Computed values

DFT (PBEsol) predicts that the Mo2Ta2C3(001) surface in C2/m, no. 12 (15.6 Å film) has a work function of 3.95 eV.

r2SCAN+SOC predicts that the SnAu3La3Mg2(010) surface in Amm2, no. 38 (13.1 Å film) has a work function of 3.02 eV.

r2SCAN meta-GGA gives the TiZr2N(11-20) surface in P63/mmc, no. 194 (7.9 Å film) a work function of 3.07 eV.

r2SCAN meta-GGA predicts that the (100) surface of BaRuP in P4/nmm (6.0 Å film) has a work function of 2.83 eV.

DFT-LDA gives the FeGeOS(010) surface in P212121, no. 19 (7.2 Å film) a work function of 4.97 eV.

SG4 predicts that the (110) surface of MgRu2Al3 in P4/mmm (8.7 Å film) has a work function of 4.37 eV.

DFT-LDA predicts that the WTiO3(001) surface in C2/m, no. 12 (13.3 Å film) has a work function of 3.28 eV.

DFT (PBEsol) predicts that the Ni3CoFe(001) surface in Cmcm, no. 63 (3.5 Å film) has a work function of 4.81 eV.

r2SCAN meta-GGA predicts that the Ni8Co4Fe(100) surface in C2/m, no. 12 (7.8 Å film) has a work function of 4.51 eV.

HSE06 hybrid DFT gives the Pd2ZrLa(110) surface in P4/mmm, no. 123 (4.7 Å film) (remark: doubtful) a work function of 2.79 eV.

WC predicts that the (10-10) surface of Sc2HfB6 in P6/mmm (18.8 Å film) has a work function of 3.44 eV.

HSE06 hybrid DFT gives a (0001) film of Cu2Sn3 (about 8 Å thick, with Au for the outermost Cu) a work function of 4.32 eV.

r2SCAN meta-GGA predicts that the (11-20) surface of ReB2-type RuB2 in P63/mmc (8.7 Å film) has a work function of 5.18 eV.

HSE06 hybrid DFT predicts that the (10-10) surface of ZrNi2Sn in P63/mmc (7.3 Å film) has a work function of 3.76 eV.

r2SCAN meta-GGA gives a (100) thin film of Ga2La2Mg (about 8 Å thick (on the ordered crystal's own axes), with Al for the outermost Ga) a work function of 2.84 eV.

r2SCAN+rVV10 gives the AlPdIrZr(110) surface in F-43m, no. 216 (9.0 Å film) a work function of 4.21 eV.

r2SCAN meta-GGA predicts that the Al4NiRh5(110) surface in P4/mmm, no. 123 (4.2 Å film) has a work function of 4.82 eV.

HSE06 hybrid DFT gives a (001) film of HfGe (about 10 Å thick) a work function of 3.53 eV.

DFT-LDA predicts that the FeCr4(100) surface in C2/m, no. 12 (11.5 Å film) has a work function of 4.53 eV.

HISS gives the GeSi3C(11-20) surface in R-3m, no. 166 (7.2 Å film) a work function of 4.99 eV.

HSEsol gives the Rh3W(001) surface in Pmmn, no. 59 (4.7 Å film) a work function of 5.17 eV.

SCAN+rVV10 gives the Pt2Sc3(10-10) surface in P-3m1, no. 164 (15.7 Å film) a work function of 3.93 eV.

HSE06 hybrid DFT predicts that the RuSrSi3(100) surface in I4mm, no. 107 (6.3 Å film) has a work function of 3.65 eV.

r2SCAN+D3(BJ)-ATM gives the Ir2YP2(100) surface in P4/nmm, no. 129 (4.1 Å film) a work function of 4.36 eV.

r2SCAN meta-GGA gives the WAs(110) surface in I41md, no. 109 (5.9 Å film) a work function of 4.49 eV.

r2SCAN meta-GGA predicts that the GaPtGe(110) surface in F-43m, no. 216 (4.2 Å film) has a work function of 4.68 eV.

DFT-LDA predicts that the NaSO2(001) surface in P2/c, no. 13 (14.4 Å film) has a work function of 4.02 eV.

DFT (PBEsol) gives the Rh3Mn2Ge(010) surface in Cmmm, no. 65 (12.8 Å film) a work function of 4.72 eV.

DFT-LDA predicts that the (111) surface of Ni6In2C in Fm-3m (13.0 Å film) has a work function of 5.01 eV.

HSE06 hybrid DFT predicts that the AgAuYCa(110) surface in F-43m, no. 216 (10.1 Å film) has a work function of 2.98 eV.

DFT (PBEsol) predicts that the (001) surface of RbSmC2O6 in C2/c (6.7 Å film) has a work function of 5.41 eV.

r2SCAN meta-GGA predicts that a freestanding sheet of Si2Te3 in P-31m, no. 162 (3 layers) has a work function of 4.69 eV.